Calculated properties

Formula & Symmetry & System & Theory & Result \\
\hline
Li2BaBi4O12 & C2/m, no. 12 & - & HSE06 hybrid DFT & calculated band gap 2.67 eV \\
ScSbO4 & P-421m, no. 113 & - & r2SCAN+rVV10 & CB to CB+1 separation ΔE at the CBM k-point 1.32 eV; minimum VB1–VB2 splitting over states near the VBM 0.52 eV; hole effective mass in the lightest direction 1.77 m_0; hole effective mass in the heaviest direction 1.81 m_0; energy separation between the VBM and the opposite-spin valence band edge 0.00 eV; energy separation between the highest and second-highest valence bands at the VBM k-point 0.59 eV \\
Mg2Ti3Ta4N9 & R-3m, no. 166 & (0001) face & r2SCAN meta-GGA & surface energy per unit area 1.98 J/m² \\
RbKAgSeCl & P4/nmm, no. 129 & - & r2SCAN+rVV10 & mean atomic volume 29.6 Å³ per atom \\